Simulation summary

trigonal Ag1 Lu1 Mo2 O8 (P-3m1) by r2SCAN+rVV10 => calculated minimum direct band gap 3.422 eV; vs lab value: Ag1 Lu1 Mo2 O8 (scheelite-type, I41/a): band gap = 3.08 eV
hexagonal Al1 In1 O7 Zn4 (P6_3/mmc), ε_[1-100] = -1.6%, uniaxial by r²SCAN => calculated minimum direct band gap 1.731 eV
monoclinic Ba1 Co3 O6 Sr2 (C2) by MACE-MPA-0 (machine-learned potential) (remark: without LO-TO splitting) => maximum zone-center phonon frequency (no LO-TO splitting) 532 cm-1
tetragonal Fe1 Ni5 (P4/mmm) by HSEsol => density of states N(E) averaged over approximately E_F ± 0.2 eV 0.431 states/eV per atom, DOS spin polarization near E_F -53.51 %, max. atomic spin moment m_s 3.147 μB